Calculated properties

1. cubic ordered Mg₀.₇₅Cd₀.₂₅Te (P4̄3m), Nb atom occupying a Cd lattice site, ordered phase of the alloy: DD-RSH-CAM (remark: spin-orbit coupling matters here, and is left out; less sure for a partly filled d or f shell) donor level (+/0) above Ev 2.09 eV, donor ionization energy (+/0) 1.27 eV
2. alpha-quartz GeO2 (P3121), Y on Ge's site next to Y on Ge's site, charge 0, atom: O with 1 O at 1.47 Å, 1 Ge at 1.81 Å and 1 Y at 2.52 Å, part of the defect: r2SCAN ΔSCF (remark: such values missed their lab check) initial-state O 1s binding-energy shift with respect to the pristine crystal 1.83 eV
3. C (Fd-3m), S on C's site, net spin 1 μB at charge +1 and 0 μB at charge 0: HSE06 generalized coordinate change ΔQ, charge states +1/0 1.79 amu^½ Å, largest atomic displacement between the +1 and 0 charge states 0.18 angstrom
4. reaction HfCp2Cl2* → Hf(cyclo[CCHCHCHCH])CpCl2* + H* on Hf/N-terminated HfN(100): optB88-vdW//rev-vdW-DF2 (remark: this method puts whole depositions too far uphill) reaction energy at infinite separation of the adsorbed species -1.86 eV
5. Mo-for-Co substitution at the coincidence-site-lattice interface of CoSi₂(111) (Si-terminated) and Ru(0001), area per solute 0.86 nm², surface cell ratio 7:13, relative rotation 5.2°, residual Ru strain 2% / 2%: r2SCAN (remark: this method missed its lab check; an idealized interface, with no sites tried inside the Ru; the conductor would break within itself first) Rice-Wang change in work of separation per solute atom, solute on the Ru fracture surface (negative if embrittling) 1.89 eV, change in ideal work of separation per area, solute remaining on the Ru surface 0.35 J m-2
6. reaction AlH3(N(CH3)3)* → AlH3* + N(CH3)3* on Al-terminated RuAl(100) precovered with 5.6 Cl per nm², periodic surface cell of 1.07 square nanometres: rev-vdW-DF2 (remark: this method missed its lab check on clean surfaces' barriers; the search may have missed a lower arrangement of the layer; no saddle, and the path may rise further) proposed-path barrier height above the adsorbed initial state 1.33 eV, maximum energy along the proposed reaction path, relative to the gas-phase reactant -1.84 eV
7. F-terminated m-HfO₂(1̄11) (18.3 F nm⁻²), reaction Hf* + F* + Hdmae(g) → Hf(dmae)* + HF(g) (dmae = 2-dimethylaminoethoxide) at a top Hf atom (originally bonded to 6 F; already out on the surface, 6.3 Å from its lattice site), on a reconstructed surface, cell area 1.31 nm²: HSE06-D3(BJ)//r2SCAN+rVV10 (remark: not checked against measurements; the surface has many rebuilt forms, and lower ones may exist; the surface is metastable, as it has a lower form) reaction energy of the ligand uptake step -0.71 eV
8. α-cristobalite SiO₂(101) surface with 4.9 single silanols/nm², etch step (*NH)SiF(CH3)2 + HF(g) → *NH2 + SiF2(CH3)2(g) (HF breaking the last Si-N back bond), lateral cell size: 1.63 nm²: transition-state theory on r2SCAN+rVV10 (remark: this method missed its lab check on barriers) base-10 logarithm of the reaction rate in s⁻¹ per unoccupied site, starting from the gaseous reactant at 1 Torr and 25 °C 0.1, base-10 logarithm of the reaction rate in s⁻¹ per unoccupied site, starting from the gaseous reactant at 1 Torr and 250 °C 1.2, base-10 logarithm of the reaction rate in s⁻¹ per unoccupied site, starting from the gaseous reactant at 1 Torr and 600 °C 1.9, common logarithm of the rate coefficient in s⁻¹ for crossing the barrier from the adsorbed state at 25 °C 3.5, common logarithm of the rate coefficient in s⁻¹ for crossing the barrier from the adsorbed state at 250 °C 7.2, common logarithm of the rate coefficient in s⁻¹ for crossing the barrier from the adsorbed state at 600 °C 9.1
9. adsorbate-free Rh(111) surface, ordered monolayer of the carboxylic acid C12H24O3 (R-COOH → RCOO* + ½ H2, R = 11-hydroxyundecyl), coverage 5.36 molecules nm⁻², 1 per surface cell: rev-vdW-DF2 (remark: this kind of calculation missed its lab check; such tilts were far too large) chain tilt angle from the surface normal 12 °
10. tetragonal RuO₂ (P4₂/mnm), P interstitial, energetically preferred site: P bonded to 3 O, host Ru pushed off lattice sites, relative to gaseous P2: RPBE on rescaled r2SCAN geometries (remark: not checked against measurements; run without spin, though r2SCAN would give the crystal moments) solution energy E_sol excluding zero-point energy -0.48 eV, solution energy with zero-point vibrational energy (ZPVE) evaluated at the r2SCAN level -0.38 eV
11. reaction ScCp3(g) + SiH3CH3(g) → ScSi(s) + 43/14 CpH(g) + 9/14 CH4(g): RPBE//rev-vdW-DF2 (remark: this method missed its lab check, putting depositions too far uphill) reaction energy without zero-point or thermal corrections 0.95 eV, Gibbs free energy of reaction at 200 °C and 1 bar partial pressure of each gas -0.22 eV, Gibbs free energy of reaction at 300 °C and 1 bar partial pressure of each gas -0.48 eV, Gibbs free energy of reaction at 400 °C and 1 bar partial pressure of each gas -0.72 eV
12. clean monoclinic HfO₂(1̄11), reaction Ti(OiPr)4 → Ti(OiPr)3* + OiPr* (dissociative adsorption), 1.31 nm² simulation cell: r2SCAN+rVV10 (remark: not checked against measurements) E_ads of the unreacted molecule (negative = bound) -4.03 eV, overall reaction energy, from the separated reactants to the product -3.95 eV, reaction energy ΔE, separated reactants → product, at the most favorable site found -4.00 eV
13. antipolar Pbca phase of ZrO₂ with Nd substituted on 6.25% of the cation sites and 1.56% of the O sites vacant for charge compensation, epitaxial constraint: polar phase (111), biaxial strain -2%, orientation of lowest energy for this phase, 1 SQS, Zr₃₀Nd₂O₆₃: HSE06 on r2SCAN+rVV10 geometries (remark: not checked against measurements; 4f levels left out) ΔE_HOMO relative to the polar Pca2_1 film, aligned at the anions -0.07 eV, CBM relative to the polar Pca21 film's CBM, anion-aligned -0.41 eV
14. O(2×2)/Ir(111), ¼ ML in fcc sites, etch step *Ir + *OH + HBr(g) → *Ir-Br + H2O(g) (HBr turning OH into H2O; once the site has reacted with 1 HBr), in-plane supercell area: 1.02 nm2: r2SCAN+rVV10 (remark: not checked against measurements; a higher saddle may lie on the way; no saddle was found; the barrier from the intact adsorbed state is unknown; the reference surface relaxed to a lower form; the saddle covers only a later part of the step) activation energy referenced to the starting configuration of the path 0.00 eV
15. gaseous AsMe2(NiPr2), name: (diisopropylamino)dimethylarsine: binary-encounter-Bethe (BEB) theory on Hartree-Fock orbitals with an ωB97M-V threshold (remark: not checked against measurements) 8 eV total electron ionisation (EI) cross-section 0.103 Å², 10 eV total electron ionisation (EI) cross-section 0.756 Å², 12 eV total electron ionisation (EI) cross-section 1.58 Å², 15 eV total electron ionisation (EI) cross-section 3.79 Å², 20 eV total electron ionisation (EI) cross-section 9.92 Å², 30 eV total electron ionisation (EI) cross-section 19.0 Å²
16. OH-terminated AlN(0001) with H₂O replacing OH on one in four of the top Al atoms, surface O atom (bonded to 2 H and Al; donating an H bond to F, donating an H bond to O; level with the adsorbate-free surface's top heavy atom) beside reacted HF (split into F (with no bond to the surface) and H (on O)), 1.00 nm⁻² coverage: HSE06 ΔSCF on r2SCAN+rVV10 geometries (remark: its lab check passed, but had no case like this; the slab has an unscreened polarization field; the surface is metastable, as it has a lower form; the slab's own field lowers the top's lines by roughly 0.55 eV against the substrate's; other products may be lower) O 1s binding energy (referenced to the vacuum level of the adsorbate-free surface, calibrated to one measured line) 537.64 eV
17. gaseous GeH2(OMe2), name: (dimethyl ether)dihydridogermanium: G0W0@ωB97X-D3(BJ)//ωB97X-D3(BJ) (remark: not checked against measurements) electron binding energy of occupied level 11, numbered downward from the highest with degenerate levels taken together 22.4 eV, electron binding energy of occupied level 12, numbered downward from the highest with degenerate levels taken together 24.5 eV, electron binding energy of occupied level 13, numbered downward from the highest with degenerate levels taken together 33.2 eV
18. Sb₂Te₃, primary knock-on antimony atom, tetradymite structure, 6-fold coordinated by Te, 140-atom supercell at 0 K, r2SCAN+rVV10 lattice constants, recoil ~3° from [101̄0] and 42° from a bond direction, impact parameter 2.1 Å with the Te atom 2.4 Å ahead: r2SCAN molecular dynamics (remark: not checked against measurements; from the kinematics of one head-on collision with a free atom) threshold Xe ion energy for any lasting displacement damage 9.53 eV, E_min of electrons to transfer Ed (any surviving defect) 384 keV
19. SnF₄(001), ligand transfer F* + AlCl2(CH3) → Cl* + AlFCl(CH3), which hands Cl to a top Sn atom (originally bonded to 6 F), in-plane supercell area: 1.65 nm2: RPBE//r2SCAN+rVV10 (remark: r2SCAN+rVV10 missed its lab check on barriers; a higher saddle may lie on the way) E(TS) − E(adsorbed state) 0.62 eV, ΔETS (relative to the separated reactants) -0.19 eV, barrier for the reverse step, starting from the adsorbed products 0.39 eV, maximum energy climb along the path through desorption, from any state to a later one 0.62 eV
20. amorphous indium-zinc oxide (2:1 In:Zn), O atom (neighbours In at 2.02 Å (which has 5 O), In at 2.11 Å (6 O), In at 2.12 Å (6 O); 2.58 Å from the defect) at interstitial H (charge -1; as H on metal; nearest metals In at 1.8 Å, In at 2.1 Å, In at 2.4 Å, Zn at 3.0 Å and Zn at 3.1 Å): r2SCAN (remark: such values missed their lab check; a learned potential made the glass; usually not the lowest form at this charge) C_Q (e²qQ/h) of ¹⁷O 4.45 MHz, quadrupole asymmetry parameter η 0.46
21. gas-phase protolysis Ru(C2H5)Cp(CO)2 + PH3 → Ru(PH2)Cp(CO)2 + C2H6: transition-state theory with Eckart tunneling on PW6B95-D3(BJ)//ωB97X-D3(BJ) (remark: the same calculation in ωB97M-V missed its lab check on rates; part of the path wasn't followed, so the barrier may be higher) base-10 logarithm of the limiting high-pressure rate constant k∞ in cm³ molecule⁻¹ s⁻¹ at 100 °C -40.1, base-10 logarithm of the limiting high-pressure rate constant k∞ in cm³ molecule⁻¹ s⁻¹ at 200 °C -34.5, base-10 logarithm of the limiting high-pressure rate constant k∞ in cm³ molecule⁻¹ s⁻¹ at 300 °C -30.8, base-10 logarithm of the limiting high-pressure rate constant k∞ in cm³ molecule⁻¹ s⁻¹ at 400 °C -28.1
22. inward migration of oxygen at the Si/Ti-terminated (210) surface of TiSi, axes b < c < a, the most weakly bound atom of an adsorbed layer of 10.3 O atoms/nm² (10 per cell), with the others left on the surface, from its most stable site up to 2.15 Å deep to that 2.15 to 4.3 Å deep: RPBE + harmonic transition-state theory on rescaled rev-vdW-DF2 geometries and vibrations (remark: not checked against measurements) log₁₀ k (T = 200 °C, k in s⁻¹) -16.8, log₁₀ k (T = 300 °C, k in s⁻¹) -11.6, log₁₀ k (T = 400 °C, k in s⁻¹) -7.9
23. adsorbate-free Re(0001) surface, ordered monolayer of the carboxylic acid C9H18O2 (R-COOH → RCOO* + ½ H2, R = octyl), coverage 5.08 molecules nm⁻², 1 per surface cell: optB88-vdW on rev-vdW-DF2 geometries (remark: not checked against measurements; noisy by about 0.05 eV) φ (uncoated substrate) 5.25 eV
24. polar o-HfO₂ with 18.8% of the cations replaced by Eu and 4.69% of the O sites left vacant as compensation, zero stress, one Hf₂₆Eu₆O₆₁ special quasirandom structure (SQS): r2SCAN (remark: not checked against measurements; the polar phase is strongly distorted; a more distorted form of the stress-free polar phase is lower) tr(ε∞)/3 4.55
25. 4H-SiC (P63mc), vanadium (V, which isn't a vacancy) on Si's site next to interstitial H, on the quasi-cubic site of Si, net spin 0 μB at charge +2 and 1 μB at charge +1: DD-r2SCAN (remark: such values missed their lab check) structural relaxation energy of the q = +2 state from the atomic positions of the q = +1 state 0.52 eV, Huang–Rhys S of the final charge state +2 after a vertical transition at the geometry of charge state +1 9.8, 1D effective phonon energy ħΩ, charge +2, +2/+1 CCD 47 meV, structural relaxation energy of the q = +1 state from the atomic positions of the q = +2 state 0.46 eV, Huang–Rhys S of the final charge state +1 after a vertical transition at the geometry of charge state +2 9.9, 1D effective phonon energy ħΩ, charge +1, +2/+1 CCD 40 meV
26. hydroxyl-terminated α-Al₂O₃(0001) at a bridging OH coverage of 15.3 nm⁻², surface O atom (bonded to 2 Al, and to Ga of the adsorbate; accepting an H bond from O; level with the adsorbate-free surface's top heavy atom) beside the adsorbed product of the step O-H* + GaMe3 → O-GaMe2* + CH4, 0.73 nm⁻² coverage: r2SCAN ΔSCF on r2SCAN+rVV10 geometries (remark: its lab check passed, but had no case like this; the product may have lower forms) O 1s core-level shift with respect to the substrate line -0.47 eV, O 1s core-level shift excluding final-state screening, relative to the same line of the substrate -0.52 eV, O 1s final-state shift vs. the substrate line 0.05 eV
27. Ta2C (P-3m1), interstitial B, another low site, B takes a site of C and pushes that atom out, B next to 6 Ta and 1 C, host C displaced off the lattice sites, 0.11 Å from the nearest ideal C site: r2SCAN (remark: rough, from a coarse k-mesh) V_rel 5.4 Å³
28. tetragonal TiTaN₂ (I4₁/amd), vacancy-assisted Rh migration, ordered alloy, substitutional on the N site, paired with a N vacancy: RPBE on r2SCAN geometries (remark: the same calculation in r2SCAN missed its lab check; diffusion in real samples may be far faster) activation energy of diffusion with equilibrium vacancies, referenced to N₂ 3.45 eV
29. amorphous 5:1:6 indium-gallium-zinc oxide, O atom (bonded to 2 In, 1 Ga and 1 Zn; to 3 In and 1 Zn without the defect; 2.38 Å from the defect) at an O vacancy holding two H (charge +2; as one H on metal and a hydroxyl; the missing O was bonded to 2 In and 1 Ga; nearest metals Ga at 1.8 Å, In at 2.3 Å, In at 2.4 Å, Zn at 3.4 Å and Zn at 3.7 Å): HSE06 on r2SCAN geometries (remark: such values missed their lab check; a learned potential made the glass) C_Q (e²qQ/h) of ¹⁷O -2.90 MHz
30. amorphous 2:3:1 indium-gallium-zinc oxide, O atom (neighbours Ga at 1.96 Å (which has 5 O), Zn at 2.06 Å (5 O), In at 2.11 Å (5 O), In at 2.32 Å (5 O); 2.42 Å from the defect) at an O vacancy (charge +2; the missing O was bonded to 2 In, 1 Ga and 1 Zn; nearest metals In at 2.1 Å, Ga at 2.2 Å, In at 2.3 Å, Zn at 2.6 Å and In at 3.2 Å): HSE06 on r2SCAN geometries (remark: such values missed their lab check; a learned potential made the glass; the sign means little, as η is near 1) C_Q (e²qQ/h) of ¹⁷O 2.28 MHz, quadrupole asymmetry parameter η 0.99
31. amorphous In-Ga oxide (In:Ga = 1:1), Ga atom (bonded to 4 O; 3.76 Å from the defect) at an O vacancy (charge 0; the missing O was bonded to 3 In and 1 Ga; nearest metals Ga at 1.5 Å, In at 2.0 Å, In at 2.4 Å, In at 2.5 Å and Ga at 3.5 Å): r2SCAN (remark: not checked against measurements; a learned potential made the glass; with the core hole its sign may differ) initial-state ΔBE(Ga 1s) vs. the Ga mean in the defect-free film -0.35 eV, initial-state Ga 1s core-level binding energy shift relative to the same atom in the defect-free structure 0.08 eV
32. gaseous Cr(CO)4(SMe2), name: tetracarbonyl(dimethyl sulfide)chromium: r2SCAN-D4//ωB97X-D3(BJ) (remark: not checked against measurements; the double hybrid and the other functionals disagree; a ground state's spin is unsure) adiabatic ionization energy (AIE) 7.30 eV